Calculated properties

[GFN1-xTB (tight binding)] Mo2W2S3Se5 [Pm, No. 6], biaxial ε∥ = -1.2%, (001) plane: calculated band gap = 1.27 eV
[PBEsol+D3(BJ)] Ga4PSb2As [Pm]: calculated band gap = 0.25 eV
[HSEsol] BST50 [P4/mmm, No. 123], P4/mmm-ordered, unlike-pair fraction 67%: calculated band gap = 3.14 eV [measured: Ba0.5Sr0.5TiO3 (alloy, Pm-3m): optical gap 3.96 eV (film)]
[DFT (PBE)] InGaAs2 [Cm], Cm order with 56% unlike pairs: calculated band gap = 0.00 eV [measured: Ga0.5In0.5As (alloy, F-43m): band gap 0.75 eV]
[vdW-DF-cx] TiWCr2C2 [P4mm], -0.75% uniaxial strain along [110]: calculated band gap = 0.00 eV
[DFT (PBE)] MoTiGe2Si2 [C2, No. 5], under biaxial strain of +2.4% in the (100) plane, other dimensions fixed: calculated band gap = 0.00 eV
[GW (G₀W₀@PBE)] KTO [Pm-3m, No. 221]: calculated band gap = 3.19 eV [measured: band gap 3.5 eV (perovskite)]
[DFT (PBE)] MnCuZnAl [P4mm]: calculated band gap = 0.00 eV